Computed values

bare Cu(111), band of the bend of CH bonded to two C (mixed with the C-C stretch of CH bonded to two C; bend of CH bonded to two C and Cu; the 4th highest in wavenumber of 8 such; one mode per cell) at the reacting site after the step aniline → NHPh* + H* (aniline dissociates at a bond to H), 0.9 nm² cell by rev-vdW-DF2 (remark: such values missed their lab check in r2SCAN+rVV10; the product may have lower forms) => harmonic vibrational frequency 1054 cm^-1
silicon nitride Si-N hydrolysis (aqueous, H₂PO₄⁻-assisted, cluster model SiF₃-NHSiH₃), 3 further explicit waters, etchant at 1 mol/L, associative path by r2SCAN-D4/SMD//B3LYP-D4 (remark: this method missed its lab check; the change with temperature is unreliable; ωB97M-V's Si-N barriers are far below those from measured etch rates) => log10(k_Eyring/s⁻¹) per bond at 80 °C with 1 mol/L etchant 6.3, log10(k_Eyring/s⁻¹) per bond at 160 °C with 1 mol/L etchant 7.7
wurtzite AlN (P63mc), B on Al's site next to C on N's site, charge -1, atom: Al with 3 N at 1.90 to 1.93 Å and 1 C at 1.94 Å, 1.9 Å from the defect by HSE06 ΔSCF on r2SCAN geometries (remark: such values missed their lab check, which had only other elements) => Al 2p binding energy shift with respect to the pristine bulk -1.18 eV
initially clean amorphous Al₂O₃ with 2.7 O atoms per nm² each replaced by 2 Cl, reaction O(surface) + 2 HCl(g) → 2 Cl(surface) + H2O(g), 1.11 nm² cell by r2SCAN+rVV10 (remark: not checked against measurements; a rebuilt layer, which a real surface needn't reach; one patch of a glass that a learned potential made) => ΔE_r averaged over coverage from 0 to this value -1.55 eV, mean ΔE_rxn from 0.9 nm⁻² up to this coverage -1.21 eV
a single Ru adatom on one layer of pseudomorphic Ag on Mo(110) by r2SCAN+rVV10 (remark: this method missed its lab check on metal adatoms; the clean slab's structure differs between functionals; the added element's arrangement is assumed) => adsorption energy relative to the free atom (negative = bound) -3.057 eV
vacancy-compensated Zn-doped wurtzite AlN (Zn on 12.5% of cation sites, vacancies on 4.17% of N sites), stress-free, one quasi-random Al42Zn6N46 cell, single domain by r2SCAN+rVV10 (remark: this method missed its lab check) => piezo coefficient d33 5.8 pm/V, piezo coefficient d31 -2.4 pm/V, piezo coefficient d15 -3.2 pm/V, effective thin-film piezoelectric constant d33,f, clamped in plane, along c 4.37 pm/V
amorphous TiO₂ with 4.1 OH/nm², reaction [C5H5N]H* + Hf(NMe2)4 → [C5H5N]Hf(NMe2)3* + HNMe2 (Hf(NMe2)4 = tetrakis(dimethylamido)hafnium) at a full inhibitor layer of pyridine (bound by pyridine + H* → C5H6N*; 1.4 per nm²), less one molecule per cell,, 1.46 nm² cell by HSE06-D3(BJ)//r2SCAN+rVV10 (remark: not checked against measurements; a higher saddle may lie on the way; from a constrained structure, not a true saddle; one patch of a glass that a learned potential made) => transition-state energy relative to the separated reactants -1.14 eV, activation energy from the adsorbed state 1.24 eV
amorphous Ga-Zn oxide (Ga:Zn = 1:2), Zn atom (bonded to 3 O and 1 H; to 5 O without the defect; 1.78 Å from the defect) at an O vacancy holding two H (charge 0; as two H on metals; the missing O was bonded to 2 Ga and 1 Zn; nearest metals Ga at 1.8 Å, Zn at 2.0 Å, Zn at 2.5 Å, Zn at 2.6 Å and Zn at 3.5 Å) by HSE06 on r2SCAN geometries (remark: such values missed their lab check; a learned potential made the glass; includes a lasting rearrangement of the glass) => QCC C_Q for Zn-67 22.7 MHz
Ruddlesden-Popper Sr₃Ti₂O₇ with 2 Ti replaced by Zr per 2 formula units, lowest arrangement found, stress-free, space group P21, the ideal Ruddlesden-Popper cell's axes a ≤ b, single domain at 0 K and fixed strain by LDA (remark: the same calculation in r2SCAN+rVV10 missed its lab check; functionals disagree on whether it's polar; the cell is polar, so this may be a frozen ferroelectric's response) => isotropic average of the static dielectric tensor 48.2, ε_a(0) 61.2, static ε_r along b 61.2, c-axis static κ 22.2
reaction TiBr* + H* → Ti* + HBr* on Al-terminated γ-TiAl(110) by rev-vdW-DF2 (remark: this method missed its lab check; only an estimate, as no saddle converged) => E_TS − E_IS, with the reactants adsorbed separately as the initial state 2.58 eV
H-passivated Si(001)-(2×1) with rebonded SB step edges, reaction H* + H* → H2(g) (recombinative desorption) at two neighbouring rebonded atoms at a step's foot (Si-H and Si-H), 4.73 nm² cell by rev-vdW-DF2//r2SCAN+rVV10 (remark: not checked against measurements) => ΔE to the non-interacting products (reaction energy) 2.26 eV, ΔE(ads. products), pre-desorption reaction energy 2.20 eV, energy required to desorb the gaseous product 0.06 eV
gaseous RhH(PF3)3, name: hydridotris(trifluorophosphine)rhodium by ωB97M-V//ωB97X-D3(BJ) => RMS radius of the excess-electron orbital in the relaxed anion 2.0 Å